DFT results

formula	symmetry	case	method	remark	E_a for diffusion at constant c_v [eV]
NiAl	Pm-3m	Ta migration by the vacancy mechanism, on Ni's site, paired with a vacancy of Ni	optB86b-vdW on r²SCAN geometries	the same calculation in r2SCAN missed its lab check; an upper bound	2.32
HfN (hafnium mononitride)	Fm-3m	W diffusing by the vacancy mechanism, replacing hafnium, with a hafnium-site vacancy as its partner	r²SCAN	this method missed its lab check	4.07
RuAl (ruthenium aluminide)	Pm-3m	W diffusing by the vacancy mechanism, replacing aluminum, with an aluminum-site vacancy as its partner	RPBE on r²SCAN geometries	the same calculation in r2SCAN missed its lab check; the vacancy wasn't relaxed in its final electronic state	4.23